DFT results

compound; space group; case; functional; remark; result
YAl2N3(110) surface; Cmc21; d_slab = 15.0 Å; LDA; doubtful: it includes the strain energy of another functional's geometry; E_surf 1.91 J/m^2
K4TiO4; P-1; -; HSE06; -; calculated E_gap 4.76 eV
Ca4P2O; I4/mmm; (100) surface, 8.9 Å film; PBEsol; -; ionization potential 2.94 eV
Ti2CN(110) surface; P4/mmm; d_slab = 6.4 Å; PBEsol; -; WF 3.56 eV